Simulation summary

At the r2SCAN meta-GGA level, Hf5N6Y (space group C2/m, no. 12) shows a calculated band-gap energy (incl. SOC) of 0.00 eV.
According to r2SCAN+rVV10, AgBiZn (space group C2/m, no. 12) has an elastic stiffness constant C11 of 91.8 GPa, an elastic stiffness constant C12 of 52.0 GPa, an elastic stiffness constant C13 of 47.1 GPa, an elastic stiffness constant C22 of 114 GPa, an elastic stiffness constant C23 of 45.9 GPa and an elastic stiffness constant C33 of 57.6 GPa.
At the r2SCAN meta-GGA level, BaLaSi2 (space group Cmcm, no. 63) shows a D(E_F) of 0.22 per eV per atom.
At the r2SCAN meta-GGA level, CrNPtTi2 (space group P4/mmm, no. 123) shows an E_form of -1.12 eV/atom.
At the r2SCAN meta-GGA level, AuLa2RhZn (space group P2_1/m, no. 11) shows an absorption cross section per unit volume of a small sphere in water from 400 to 700 nm of 17 μm²/μm³ and an absorption cross section per unit volume of a small sphere in water from 700 to 1350 nm of 6.1 μm²/μm³.
According to r2SCAN meta-GGA, MgCu3 (space group I4/mmm) has a real dielectric function ε_1(633 nm) of -14 and an ε″(633 nm) of 3.4.
According to r2SCAN+rVV10, MnNbSe4 (space group C2/m) has a magnetic moment at the Mn site of 3.64 μB and a magnetic moment at the Nb site of 0.37 μB.
At the r2SCAN meta-GGA level, CuInPdPt (space group Pmmm, no. 47) shows an elastic stiffness constant C44 of 81.1 GPa, an elastic stiffness constant C55 of 78.9 GPa and an elastic stiffness constant C66 of 85.8 GPa.
According to HSE06 hybrid DFT, AsCaNiO5 (space group P2_12_12_1, no. 19) has a calculated band-gap energy of 1.85 eV.
At the r2SCAN+U level, LiFeO2 (space group Pna21) shows a Bader volume averaged over Li sites of 3.0 Å³, a Bader volume averaged over Fe sites of 9.4 Å³ and a Bader volume averaged over O sites of 15.8 Å³.
At the r2SCAN+U+rVV10 level, C2H14Mn2N2O10P2 (space group P1, no. 1) shows an elastic stiffness constant C45 of 2.7 GPa, an elastic stiffness constant C46 of 2.3 GPa and an elastic stiffness constant C56 of 5.5 GPa.
According to r2SCAN + SOC, Ca5S6Sr (space group C2/m, no. 12) has a valence-band spin-orbit splitting Δ_SO of 0.093 eV, a valence-band spin splitting of 0.00 meV, a valence-band linear Rashba/Dresselhaus spin-splitting coefficient of 0.00 eV Å, a spin splitting of the conduction band of 0.00 meV and a conduction-band spin-splitting coefficient α of 0.00 eV Å.
According to r2SCAN meta-GGA, Au4Cu3Ga (space group Cmmm, no. 65) has a principal EFG component V_zz at the Ga site of 12.8 ×10²¹ V/m², a gallium electric field gradient (EFG) asymmetry parameter of 0.40, a size of the Ga NMR quadrupolar coupling C_Q of 53.1 MHz and a highest Ga NQR frequency of 27.3 MHz.
At the r2SCAN meta-GGA level, IrPPd (space group P4/nmm, no. 129) shows a wavelength of the dip in reflectivity of 520 nm and a reflectance R(λ_dip) of 45 %.
At the r2SCAN meta-GGA level, MgIr2O6 (space group P42/mnm) shows a reflectance at 450 nm of 28 %, a reflectance at 550 nm of 24 %, a reflectance at 633 nm of 29 % and a reflectance at 650 nm of 37 %.
At the r2SCAN+U level, Ga2MnO8W (space group Cmmm, no. 65) shows an energy offset ΔE to the next same-spin valence band of 0.32 eV.
According to r2SCAN+rVV10, NpTe4Tl4 (space group C2/m, no. 12) has an electron density-of-states effective mass of 5.3 mₑ, a CB effective density of states at 300 K of 3.1e+20 cm^-3, an energy offset of the next same-spin conduction band of 0.02 eV, a hole mass of 0.73 mₑ, a valence band DOS mass of 0.92 mₑ and an effective density of states at the valence band edge at 300 K of 2.2e+19 cm^-3.
At the HSE06 hybrid DFT level, In2KO2Rb (space group Cm, no. 8) shows a calculated band-gap energy of 1.04 eV.
According to r2SCAN meta-GGA, AuInS (space group P21/c) has an E_form of -0.45 eV/atom.
According to r2SCAN+rVV10, Nd3S8Tl4Tm (space group R-3m, no. 166) has a mean Bader effective charge Q_B of Tl of 0.61 e, a mean Bader effective charge Q_B of Nd of 1.94 e, a mean Bader effective charge Q_B of Tm of 1.98 e and a mean Bader effective charge Q_B of S of -1.28 e.
According to r2SCAN meta-GGA, ScO (space group P63/mmc) has a mean Bader effective charge Q_B of Sc of 1.53 e and a mean Bader effective charge Q_B of O of -1.53 e.
According to r2SCAN meta-GGA, CePr2SmN4 (space group P2/m) has an E_form of -1.62 eV/atom.
At the r2SCAN+U level, CoLiO4Pd (space group Imma, no. 74) shows a minimum cobalt–oxygen bond distance d_min of 1.92 Å, a minimum lithium–oxygen bond distance d_min of 1.96 Å and a minimum palladium–oxygen bond distance d_min of 2.00 Å.
At the r2SCAN+rVV10 level, PbSe4Tl2Zr (space group C2/c, no. 15) shows a B_0 of 44 GPa.